r2SCAN+U run on KPuF6 (space group #163) finished: 3p orbital population per K atom (occupied states) = 6.0, normalized first moment of the occupied K 3p projected density of states about the VBM = -9.59 eV, 6d orbital population per Pu atom (occupied states) = 1.2, normalized first moment of the occupied Pu 6d projected density of states about the VBM = -2.88 eV, 5f orbital population per Pu atom (occupied states) = 4.4, normalized first moment of the occupied Pu 5f projected density of states about the VBM = -1.47 eV